Calculated properties

Task: estimate the r2SCAN meta-GGA result for an O atom (bonded to 3 Ga; 3.12 Å from the defect) at an O vacancy (charge 0; the missing O was bonded to 3 Ga; nearest metals Ga at 1.5 Å, Ga at 1.6 Å, Ga at 2.1 Å, Ga at 3.3 Å and Ga at 3.4 Å) in amorphous In-Ga-O with In:Ga = 1:5 (remark: such values missed their lab check; a learned potential made the glass).
Answer: NQCC C_Q for ¹⁷O 5.52 MHz and electric field gradient asymmetry parameter 0.63

Q: What does r2SCAN+rVV10 give for the reaction Si-H* + AlMeCl2 → Si-AlCl2* + CH4 (ligand exchange on a hydrogen-ended surface) on Si(100)-(2×1), with one H on each dimer atom (1.18 nm² cell) (remark: not checked against measurements)?
A: The energy barrier relative to the adsorbed reactants is 1.29 eV, the ΔE‡ relative to separated reactants is 0.62 eV, the E(TS) − E(adsorbed products) is 1.41 eV and the overall E_a (max. rise from any state to a later state, incl. desorption) is 1.29 eV.

Task: estimate the BEEF-vdW on rescaled rev-vdW-DF2 geometries result for H on one Ti site 4.2 Å below the TiN(100) surface (H sits at the side of the vacancy, whose formation is included) (remark: the same calculation in rev-vdW-DF2 missed its lab check on pure metals; run without spin, though it may be magnetic).
Answer: ΔE_sub for H replacing Ti, gas-phase ½ H2 and solid Ti references 3.60 eV

Q: What does rev-vdW-DF2 give for an ordered monolayer of the sulfonic acid C8H18O3S (R-SO3H → RSO3* + ½ H2, R = octyl) on pristine Al(111) (4.84 molecules per nm², 1 per cell) (remark: this kind of calculation missed its lab check)?
A: The ML thickness (top atom of uncoated substrate to top atom of film, leaving out H) is 11.5 Å.

Q: What does DFT (PBEsol) give for the band of the Ru-O stretch of O bonded to Ru and W (one mode per cell) at the reacting site after the step WF6 → WF5* + F* on Ru(0001)-(2×2)-O (hcp hollow, 1/4 ML) (1.0 nm² cell) (remark: not checked against measurements; the product may have lower forms)?
A: The IR intensity per cell with the field normal to the surface is 2.3 km/mol.

Task: estimate the HSE06 on r2SCAN+rVV10 geometries result for Pca2₁ HfO2 with 6.25% Er on cation sites, compensated by vacancies on 1.56% of O sites ((111) film at -2% biaxial strain, one quasi-random Hf30Er2O63 cell, uniform polarization reversal with oxygen crossing the cation planes, through Pbcm) (remark: 4f levels left out).
Answer: calculated energy gap (at the transition state) 4.74 eV

Q: What does r2SCAN+rVV10 give for the reaction O-H* + Si(NMe2)4 → O-Si(NMe2)3* + HNMe2 (first ligand exchange) on α-cristobalite SiO2(101) surface with 4.9 single silanol groups/nm² (1.63 nm² cell) (remark: this method missed its lab check on barriers)?
A: The energy barrier relative to the adsorbed reactants is 0.82 eV, the ΔE‡ relative to separated reactants is -0.19 eV, the E(TS) − E(adsorbed products) is 1.44 eV and the overall E_a (max. rise from any state to a later state, incl. desorption) is 0.82 eV.

Q: What does LAK on r2SCAN geometries give for bulk GaAs (F-43m) in which 1.56% of the arsenic sites are occupied by phosphorus (impurity density 3.4×10²⁰ cm⁻³) (periodic array of neutral dopants, at the undoped r2SCAN lattice, no spin-orbit coupling) (remark: not checked against measurements)?
A: The conduction valley offset ΔE_L from the band edge (undoped host) is 0.271 eV and the doping-induced shift of the L valley relative to the conduction band edge is -0.002 eV.

Q: What does ωB97M-V//ωB97X-D3(BJ) give for the GeCl(OH)3···H2O precursor complex on the gas-phase protolysis pathway to Ge(OH)4 + HCl (singlet) (remark: not checked against measurements)?
A: The 298 K enthalpy referenced to the isolated reactants is -32.1 kJ/mol.

Task: estimate the r2SCAN+rVV10 result for the etch step (*N)SiF3 + HF(g) + H2O(g) → *NH + H2O(g) + SiF4(g) (HF breaking the last Si-N back bond, with H2O as the proton's relay; once the site has reacted with 2 HF) on amorphous Si3N4 with 4.3 F and 4.3 NH per nm² (at the Si that starts bonded to F at 1.57, F at 1.57, F at 1.58 and N at 1.68 Å, whose 1.68 Å bond breaks, 1.16 nm² cell) (remark: not checked against measurements; its edge-sharing tetrahedra may be unusually reactive; one patch of a glass that a learned potential made; one site of one small amorphous model; the reference surface relaxed to a lower form; the surface is metastable, as it has a lower form).
Answer: net energy change from isolated reactants to isolated products -0.42 eV, final-state energy relative to the separated reactants (products still adsorbed) -1.73 eV and energy to remove the two co-adsorbed product molecules to the gas phase 1.31 eV

Q: What does HSE06 on r2SCAN+rVV10 geometries give for monoclinic P21/c ZrO2 with 12.5% cation-site Tm doping and 3.12% of O sites vacant for charge compensation (stress-free, one quasi-random Zr28Tm4O62 cell) (remark: not checked against measurements; 4f levels left out)?
A: The highest occupied level relative to that of the polar Pca2_1 phase, aligned at the anions is -0.09 eV and the E_CBM − E_CBM(polar Pca21 phase), aligned at the anions is -0.01 eV.

Q: What does r2SCAN meta-GGA give for an O atom (bonded to 2 In and 2 Zn; 2.61 Å from the defect) at an O vacancy holding two H (charge 0; as two H on metals; the missing O was bonded to 3 In and 1 Zn; nearest metals In at 2.0 Å, In at 2.1 Å, Zn at 2.5 Å, In at 2.6 Å and Zn at 3.2 Å) in amorphous InGaZnO_x (In/Ga/Zn molar ratio 2/1/3) (remark: such values missed their lab check; a learned potential made the glass; the sign means little, as η is near 1)?
A: The NQCC C_Q for ¹⁷O is 2.99 MHz and the electric field gradient asymmetry parameter is 0.91.

Q: What does HSE06 ΔSCF on r2SCAN+rVV10 geometries give for a C atom (bonded to O and 2 C, and to O of the surface) of intact adsorbed acetone on bare monoclinic-phase ZrO2 (-111) substrate (coverage 0.75 per nm²) (remark: its lab check passed, but had no case like this; a bond of the surface opens)?
A: The C 1s core ionization energy (relative to the vacuum level of the surface with no adsorbate, calibrated using one experimental peak) is 292.67 eV.

Q: What does harmonic transition-state theory on optB88-vdW//rev-vdW-DF2 give for the AlH(CH3)2* → AlH(CH3)* + CH3* step on a mixed Al/Sc-terminated Al3Sc(111) slab carrying 3.0 co-adsorbed Cp per nm² (2.03 nm² cell) (remark: the same calculation in rev-vdW-DF2 missed its lab check on clean surfaces' barriers; the surface itself rearranges; may include a further rebuilding of the surface)?
A: The decadic logarithm of the forward rate coefficient in s⁻¹ at 200 °C is 3.7, the decadic logarithm of the forward rate coefficient in s⁻¹ at 300 °C is 5.2, the decadic logarithm of the forward rate coefficient in s⁻¹ at 400 °C is 6.2, the log10 of the reverse rate constant in s⁻¹ at 300 °C, per site at unit coverages is 4.1 and the log10 γ (reaction probability per gas-phase collision with the surface, no blocking by the layer, 300 °C) is -1.3.

Q: What does HSE06 hybrid DFT give for Ni_La in A-type La2O3 (net spin 4 μB at charge +1 and 3 μB at charge 0) (remark: the same atoms are lower as another defect; the host also self-traps holes; such energies were too low in their lab check)?
A: The Franck-Condon photoionization energy for hole release from charge +1 is 1.86 eV.

Q: What does r2SCAN molecular dynamics give for the recoil ejection of Au from the surface of bare Au(100) surface (kick along the outward normal to the Au atom, which has 8 Au-Au bonds to the surface and is outermost, 1.35 nm² cell at 0 K) (remark: this method missed its lab check on differences between elements' cohesive energies; from the kinematics of one elastic head-on hit from behind, so not a sputtering threshold)?
A: The binary-collision lower limit on the He ion energy needed for the threshold recoil is 55.5 eV, the binary-collision lower limit on the Ne ion energy needed for the threshold recoil is 12.9 eV, the binary-collision lower limit on the Ar ion energy needed for the threshold recoil is 7.73 eV, the binary-collision lower limit on the Kr ion energy needed for the threshold recoil is 5.18 eV, the binary-collision lower limit on the Xe ion energy needed for the threshold recoil is 4.52 eV and the electron beam energy at the knock-on threshold is 301 keV.

Q: What does r2SCAN meta-GGA give for S at a vacancy trap site in Pt (space group Fm-3m, cubic) (remark: not checked against measurements; run without spin, though r2SCAN would give the crystal moments; the small cell strains the interstitial, raising its energy)?
A: The log₁₀ c_v for 50% S trapping at 100 °C (c_v in vacancies per host atom) is -27.2, the log₁₀ c_v for 50% S trapping at 400 °C (c_v in vacancies per host atom) is -15.6 and the log₁₀ c_v for 50% S trapping at 800 °C (c_v in vacancies per host atom) is -10.2.

Task: estimate the r2SCAN meta-GGA result for the P_Si substitutional defect at the (114) symmetric [1-10]-tilt grain boundary in C11b MoSi2 (substituting for Si 0.7 Å from the boundary plane, one solute atom per 0.81 nm²) (remark: not checked against measurements).
Answer: segregation energy E_seg (zero: solute substituting in bulk MoSi2, negative: bound) -0.22 eV

Q: What does DD-r2SCAN give for the S_As-V_Ga complex in GaAs (net spin 2 μB at charge 0 and 1 μB at charge -1) (remark: the spin is unsure)?
A: The ε(0/-1) − E_v is 0.22 eV and the E_c − ε(0/-1) is 1.13 eV.

Q: What does RPBE on rescaled r2SCAN geometries give for one He atom captured by the N monovacancy in WN (space group Pm-3m, cubic) (He next to 5 N) (remark: not checked against measurements; a site further from the vacancy may bind it more)?
A: The E_b of interstitial He to the vacancy (no ZPE, E_b > 0 for attraction) is 0.08 eV and the energy released when the vacancy captures an interstitial He atom (positive if exothermic, with r²SCAN zero-point correction) is 0.09 eV.

Task: estimate the rev-vdW-DF2 result for the reaction Mo(CH2CHCH2)Cp(CO)2* + O* → Mo(CH2CHCH2)Cp(CO)* + CO2* on Mo(321) (remark: this method missed its lab check; an adsorbate's ring lies on the surface, and has nearly left its metal; the barrier may be too low, as DFT didn't follow the whole path).
Answer: transition-state energy relative to the separately adsorbed reactants 2.32 eV

Q: What does r2SCAN meta-GGA give for magnesium at the coherent heterophase boundary joining the (111) plane of iridium to the (0001) plane of ruthenium (substituting for Ir 3.3 Å from the interface plane, one solute atom per 0.77 nm², matched at 1:1 surface cells, rotated by 0°, Ru strained by 0.5% and 0.5%) (remark: not checked against measurements; an idealized interface, with no sites tried inside the Ru)?
A: The segregation energy relative to a substitutional site in bulk Ir (negative = favorable segregation) is 0.04 eV.

Task: estimate the RPBE//rev-vdW-DF2 result for the surface reaction hfac(ads) + HCOOH(ads) → Hhfac(ads) + HCOO(ads) on Ir(100) (Hhfac: hexafluoroacetylacetone (enol), hfac: hexafluoroacetylacetonate).
Answer: transition-state energy relative to the separately adsorbed reactants 0.45 eV

Task: estimate the r2SCAN meta-GGA result for amorphous InGaZnO4 containing an O_i defect (at a site where it rests at charge 0 as a peroxide ion, with O bonded to Ga at 2.00 Å, Zn at 2.28 Å, and O bonded to Ga at 1.93 Å, Zn at 2.14 Å, In at 2.43 Å) (remark: a learned potential made the glass; not checked against measurements, and a related check on crystals missed; the RPA puts such levels lower in energy; one site in one model).
Answer: E_c − ε(0/-2) 0.89 eV

Q: What does ωB97M-V//ωB97X-D3(BJ) give for the product complex (PC) for the ligand exchange Ru(CH3)2Cl2(g) + Al(CH3)3(g) → Ru(CH3)3Cl(g) + Al(CH3)2Cl(g) (triplet) (remark: not checked against measurements)?
A: The 298 K enthalpy referenced to the isolated reactants is -165.7 kJ/mol.

Q: What does r2SCAN meta-GGA give for Hf_In in InP (charge +1)?
A: The P Bader charge (mean of 4 atoms, 2.5 Å from defect centre) is -1.04 e and the In Bader charge (mean of 12 atoms, 4.2 Å from defect centre) is 0.83 e.

Q: What does r2SCAN on HSE06 geometries give for Si on Y's site next to a vacancy of Y in cubic Y2O3 (space group Ia-3) (charge -1, spin 1/2, on the Y site with 6 O at a mean 2.28 Å and the Y site with 6 O at a mean 2.28 Å, about C1 symmetry, nucleus: Y with 6 O at 2.19 to 2.53 Å, 2.19 Å from the atom with the most spin) (remark: this charge is never the stable one)?
A: The Voronoi spin population of the atom is -0.014 electrons.

Q: What does LAK on r2SCAN geometries give for 4H-SiC (P63mc) with O on 6.25% of the Si sites (3.0×10²¹ cm⁻³) (periodic array of neutral dopants, site beside 4 C (quasi-cubic), at the undoped r2SCAN lattice, site symmetry m, no spin-orbit coupling) (remark: not checked against measurements; the structure may be peculiar to so small a cell; another form is close in energy, and other methods may prefer it; one dopant per cell can't show mixed charge states)?
A: The number of free charge carriers in the host bands per impurity atom is 0.00.

Q: What does LC-ωPBE-D3(BJ)/SMD//B3LYP-D4 with no outer waters give for the aqueous conversion of [Cu(H2O2)(O2)(H2O)4]⁺ (octahedral, triplet, ligand bound by 1 O and 1 OH, protonated at O and coordinated O) to [Cu(H2O2)(O2)(H2O)3]⁺ (square pyramidal, triplet, ligand bound by 1 O and 1 OH, protonated at O and coordinated O) (balanced by liquid water; ligand, in any protonation state: peroxide) (remark: not checked against measurements; a ligand is largely a radical, so the oxidation state is only formal)?
A: The ΔG⦵ at 25 °C is 0.7 kJ/mol.

Q: What does ωB97X-D3(BJ) give for the product complex (PC) for the ligand exchange RuCl2(CO)3(g) + Al(CH3)3(g) → Ru(CH3)Cl(CO)3(g) + Al(CH3)2Cl(g) (singlet)?
A: The length of the Ru–Cl bond that is cleaved in the reaction is 2.47 Å, the Mayer bond order for the ruthenium–chlorine bond that undergoes cleavage in the reaction is 0.53, the length of the Al–C bond that is cleaved in the reaction is 3.77 Å, the Mayer bond order for the aluminum–carbon bond that undergoes cleavage in the reaction is 0.00, the Ru-C bond distance (bond that forms during the reaction) is 2.12 Å and the Ru–C Mayer BO (bond made in the reaction) is 0.94.

Task: estimate the HSE06 on r2SCAN geometries result for an O atom (bonded to 2 Ga and 1 Zn; 2.56 Å from the defect) at an O vacancy (charge +2; the missing O was bonded to 2 Ga and 1 Zn; nearest metals Zn at 1.7 Å, Ga at 2.2 Å, Ga at 2.6 Å, Ga at 3.1 Å and Zn at 3.1 Å) in amorphous Ga-Zn-O with Ga:Zn = 2:1 (remark: such values missed their lab check; a learned potential made the glass; includes a lasting rearrangement of the glass).
Answer: NQCC C_Q for ¹⁷O 6.01 MHz

Task: estimate the r2SCAN meta-GGA result for substitutional N on the Si site at the C core of the vacancy Frank partial in SiC (space group P63mc, hexagonal) (4H polytype, Burgers vector 1/4[0001], line along ⟨11-20⟩, fault plane (0001), lowest core structure found, one defect per 12.3 Å of line).
Answer: nearest-neighbor distance of N in bulk, q = +1 1.67 Å and Löwdin charge of N in the bulk, charge state +1 0.05 e